Task: estimate the r²SCAN+rVV10 result for Al$_{2}$Ga$_{2}$MgZnO$_{8}$ (space group Imm2).
Answer: V/N 9.8 Å^3/atom

Task: estimate the r2SCAN meta-GGA result for a MnFePtCo(110) slab (space group P4mm) (film thickness 8.2 Å).
Answer: net spin moment 2.32 Bohr magnetons per atom